DFT results

According to r²SCAN, tetragonal Ba$_{12}$V$_4$O$_{19}$ (space group P4/m) has an area-weighted mean surface energy from the Wulff construction of 0.60 J/m2, a Wulff area fraction of the main facet family of 46 %, an equilibrium crystal shape (ECS) flatness of 1, a particle elongation (Gibbs–Wulff construction) of 1.239, a sphericity of the Wulff shape of 0.94 and an energy of formation for a particle 5 nanometres in size of -2.790 eV/atom.
According to r2SCAN+rVV10, cubic Sr2Si (space group Fm-3m) has an area-weighted mean surface energy from the Wulff construction of 0.517 J/m2, an equilibrium crystal shape (ECS) flatness of 1, a particle elongation (Gibbs–Wulff construction) of 1, a sphericity of the Wulff shape of 0.85 and an energy of formation for a particle 5 nanometres in size of -0.290 eV/atom.
According to GGA-PBEsol, monoclinic MgZr$_5$N$_6$ (space group C2/m) has an area-weighted mean surface energy from the Wulff construction of 1.563 J/m2, an equilibrium crystal shape (ECS) flatness of 1, a particle elongation (Gibbs–Wulff construction) of 1, a sphericity of the Wulff shape of 0.81 and an energy of formation for a particle 5 nanometres in size of -1.637 eV/atom.
According to r2SCAN+rVV10, rhombohedral Bi$_3$InTe$_4$ (space group R-3m) has an area-weighted mean surface energy from the Wulff construction of 0.30 J/m2, a Wulff area fraction of the main facet family of 49 %, an equilibrium crystal shape (ECS) flatness of 2.39, a particle elongation (Gibbs–Wulff construction) of 1, a sphericity of the Wulff shape of 0.81 and an energy of formation for a particle 5 nanometres in size of -0.156 eV/atom.
At the r2SCAN+rVV10 level, trigonal ScZr$_2$N$_3$ (space group P-3m1) shows an area-weighted mean surface energy from the Wulff construction of 1.82 J/m2, a Wulff area fraction of the main facet family of 99.4 %, an equilibrium crystal shape (ECS) flatness of 1, a particle elongation (Gibbs–Wulff construction) of 1, a sphericity of the Wulff shape of 0.81 and an energy of formation for a particle 5 nanometres in size of -1.924 eV/atom.
According to r2SCAN+rVV10, Sb2AsS2 (space group C2/m) has an area-weighted mean surface energy from the Wulff construction of 0.44 J/m2, a Wulff area fraction of the main facet family of 35 %, an equilibrium crystal shape (ECS) flatness of 1.81, a particle elongation (Gibbs–Wulff construction) of 1.08, a sphericity of the Wulff shape of 0.88 and an energy of formation for a particle 5 nanometres in size of -0.134 eV/atom.
At the LDA level, orthorhombic Y$_4$HfN$_5$ (space group Immm) shows an area-weighted mean surface energy from the Wulff construction of 1.34 J/m2, an equilibrium crystal shape (ECS) flatness of 1.036, a particle elongation (Gibbs–Wulff construction) of 1.01, a sphericity of the Wulff shape of 0.81 and an energy of formation for a particle 5 nanometres in size of -1.925 eV/atom.
At the r2SCAN+rVV10 level, monoclinic Mg$_2$Pd$_3$Au (space group P2$_1$/m) shows an area-weighted mean surface energy from the Wulff construction of 1.541 J/m2, a Wulff area fraction of the main facet family of 27 %, an equilibrium crystal shape (ECS) flatness of 1.01, a particle elongation (Gibbs–Wulff construction) of 1.01, a sphericity of the Wulff shape of 0.94 and an energy of formation for a particle 5 nanometres in size of -0.390 eV/atom.
According to rev-vdW-DF2, moncheite (platinum ditelluride) has an area-weighted mean surface energy from the Wulff construction of 0.51 J/m2, a Wulff area fraction of the main facet family of 37 %, an equilibrium crystal shape (ECS) flatness of 2.36, a particle elongation (Gibbs–Wulff construction) of 1, a sphericity of the Wulff shape of 0.81 and an energy of formation for a particle 5 nanometres in size of -0.262 eV/atom.
At the r²SCAN level, rhombohedral Ru$_5$ZnSi$_4$ (space group R-3m) shows an area-weighted mean surface energy from the Wulff construction of 2.05 J/m2, a Wulff area fraction of the main facet family of 44 %, an equilibrium crystal shape (ECS) flatness of 1, a particle elongation (Gibbs–Wulff construction) of 1, a sphericity of the Wulff shape of 0.93 and an energy of formation for a particle 5 nanometres in size of -0.386 eV/atom.
At the r²SCAN level, trigonal Li$_4$MgSi (space group P-3m1) shows an area-weighted mean surface energy from the Wulff construction of 0.62 J/m2, a Wulff area fraction of the main facet family of 33 %, an equilibrium crystal shape (ECS) flatness of 1, a particle elongation (Gibbs–Wulff construction) of 1.01, a sphericity of the Wulff shape of 0.94 and an energy of formation for a particle 5 nanometres in size of -0.104 eV/atom.
According to GGA-PBEsol, monoclinic ZrTi$_4$N$_6$ (space group C2/m) has an area-weighted mean surface energy from the Wulff construction of 1.243 J/m2, a Wulff area fraction of the main facet family of 62 %, an equilibrium crystal shape (ECS) flatness of 1.18, a particle elongation (Gibbs–Wulff construction) of 1.02, a sphericity of the Wulff shape of 0.81 and an energy of formation for a particle 5 nanometres in size of -1.561 eV/atom.
According to r²SCAN, monoclinic Ag$_3$V$_4$O$_{12}$ (space group P2/c) has an area-weighted mean surface energy from the Wulff construction of 0.38 J/m2, an equilibrium crystal shape (ECS) flatness of 1.19 and a particle elongation (Gibbs–Wulff construction) of 1.42.
According to r2SCAN+rVV10, monoclinic strontium dioxide (SrO$_2$) (space group C2/c) has an area-weighted mean surface energy from the Wulff construction of 0.718 J/m2, a Wulff area fraction of the main facet family of 58 %, an equilibrium crystal shape (ECS) flatness of 1.29, a particle elongation (Gibbs–Wulff construction) of 1, a sphericity of the Wulff shape of 0.82 and an energy of formation for a particle 5 nanometres in size of -2.062 eV/atom.
According to r2SCAN+rVV10, rhombohedral Sc$_4$SiTe$_3$ (space group R-3m) has an area-weighted mean surface energy from the Wulff construction of 0.709 J/m2, a Wulff area fraction of the main facet family of 89 %, an equilibrium crystal shape (ECS) flatness of 1.01, a particle elongation (Gibbs–Wulff construction) of 1, a sphericity of the Wulff shape of 0.82 and an energy of formation for a particle 5 nanometres in size of -1.048 eV/atom.
At the r²SCAN level, tetragonal ScTiAs (space group I4/mmm) shows an area-weighted mean surface energy from the Wulff construction of 1.42 J/m2, an equilibrium crystal shape (ECS) flatness of 1.182, a particle elongation (Gibbs–Wulff construction) of 1, a sphericity of the Wulff shape of 0.93 and an energy of formation for a particle 5 nanometres in size of -0.905 eV/atom.